DFT results

amorphous Al$_{2}$O$_{3}$ bearing F, in a rearranged configuration, recoil ejection of F from the surface, PKA: F with 2 F–Al bonds to the surface, depth from topmost atom: 1.58 Å, E$_{PKA}$ = 9.44 eV, direction: outward normal, cell: 1.11 nm², temperature: 0 K, one trajectory by r²SCAN molecular dynamics (remark: a learned potential made the glass) => greatest force pulling the F back 3.96 eV/Å, rise of the F at the greatest force 0.72 Å, angle of its flight from the normal (as the F comes clear) 23 degrees, kinetic energy of its lateral motion (as the F comes clear) 0.24 eV, kinetic energy of the slab (as the F comes clear) 0.30 eV, largest displacement in the slab (as the F comes clear) 0.38 Å
initially bare Ge(100), with buckled dimers (p(2×2)), then modified (added F: 1.6 per nm²), recoil ejection of F from the surface, kick along the outward normal to the F atom, which has 1 F-Ge bond to the surface and is outermost, 1.28 nm² cell at 0 K, one trajectory after a recoil of 5.173 eV by r²SCAN molecular dynamics => greatest force pulling the F back 3.19 eV/Å, rise of the F at the greatest force 0.45 Å, angle of its flight from the normal (as the F comes clear) 11 degrees, kinetic energy of its lateral motion (as the F comes clear) 0.03 eV, kinetic energy of the slab (as the F comes clear) 0.11 eV, largest displacement in the slab (as the F comes clear) 0.31 Å
F/Al(100) at a coverage of 0.8 atoms/nm², recoil ejection of F from the surface, PKA: outermost F with 2 F–Al bonds to the surface, E$_{PKA}$ = 5.873 eV, direction: outward normal, cell: 1.27 nm², temperature: 0 K, one trajectory by r²SCAN molecular dynamics (remark: the fragment may still share charge with the slab where its flight was stopped) => greatest force pulling the F back 2.52 eV/Å, rise of the F at the greatest force 0.63 Å, angle of its flight from the normal (as the F comes clear) 0 degrees, kinetic energy of its lateral motion (as the F comes clear) 0.00 eV, kinetic energy of the slab (as the F comes clear) 0.15 eV, largest displacement in the slab (as the F comes clear) 0.45 Å